Simulation summary

the reaction SiCl* → Cl* + Si* on Si-terminated tetragonal MoSi2(112) precovered with 4.8 Si per nm² (slab area 1.24 × 10⁻¹⁴ cm² per cell) was studied in RPBE//rev-vdW-DF2 (remark: the barrier may be far too high, as the path may not begin at the reactant's lowest pose; the surface itself rearranges; a lower path, on which other bonds change too, may exist), where its activation barrier from the adsorbed reactant equals 1.19 eV. Within r²SCAN+rVV10//rev-vdW-DF2, the conversion of Ta(NH$_{3}$)F$_{2}$* to Ta(NH$_{2}$)(HF)F* on N-terminated ε-TaN(10$\bar{1}$1) (remark: the same calculation in rev-vdW-DF2 missed its lab check; only an estimate, as no saddle converged; further bonds break past the saddle) is found to have an activation barrier from the adsorbed reactant of 2.26 eV. CHCCHCHC(a) → CCHCHC(a) + CH(a) on the nickel (111) surface was studied in r²SCAN+rVV10//rev-vdW-DF2 (remark: the same calculation in rev-vdW-DF2 missed its lab check), where its activation barrier from the adsorbed reactant equals 1.06 eV. Within optB88-vdW//rev-vdW-DF2, the loss of one H atom from adsorbed CHCHC to the Rh(111) surface, leaving CCHC* and H*, at a carbon precoverage of 4.0 atoms per nm² (slab area 1.01 × 10⁻¹⁴ cm² per cell) (remark: the same calculation in rev-vdW-DF2 missed its lab check on clean surfaces' barriers; the layer rearranges into a higher form than its reference, and a lower one may exist) is found to have an activation barrier from the adsorbed reactant of 0.84 eV, a reverse activation barrier from the separately adsorbed products of 0.46 eV and an energy of the transition state less that on the clean surface, both relative to the gas of 0.58 eV. the dissociation of adsorbed MoOCl$_{4}$ into adsorbed MoCl$_{4}$ and O on O-precovered Mo(110) (10.7 O atoms per nm²) (slab area 1.12 × 10⁻¹⁴ cm² per cell) was studied in optB88-vdW//rev-vdW-DF2 (remark: the same calculation in rev-vdW-DF2 missed its lab check on clean surfaces' barriers; the layer rearranges into a higher form than its reference, and a lower one may exist; a pose with a barely broken bond is lower; an adsorbed state may be short-lived; it may split as it lands; the layer has a lower arrangement that the search missed; the barrier may be far too high, as the path may not begin at the reactant's lowest pose), where its activation barrier from the adsorbed reactant equals 0.93 eV. Within rev-vdW-DF2, the surface reaction CHNH_ads → CH_ads + NH_ads on RuAl(100), Al termination (remark: this method missed its lab check) is found to have an activation barrier from the adsorbed reactant of 1.28 eV. Within rev-vdW-DF2, the reaction Ru(chd)(CO)3* → Ru(chd)(CO)2* + CO* on Ru/Si-terminated CsCl-type RuSi(110) (chd: 1,3-cyclohexadiene) (remark: this method missed its lab check; DFT didn't follow the whole path; the saddle is mainly another motion than the bond's breaking) is found to have an activation barrier from the adsorbed reactant of 0.20 eV and an energy of the transition state relative to the gas-phase reactant of -0.43 eV. Within rev-vdW-DF2, the reaction Al(CH3CH(CH2)CH3)2(CH2CHCH2)* → Al(CH3CH(CH2)CH3)(CH2CHCH2)* + CH3CH(CH2)CH3* on Al/Ni-terminated NiAl(110) (remark: this method missed its lab check; the barrier may be far too high, as the path may not begin at the reactant's lowest pose) is found to have an activation barrier from the adsorbed reactant of 0.39 eV and an energy of the transition state relative to the gas-phase reactant of -1.20 eV.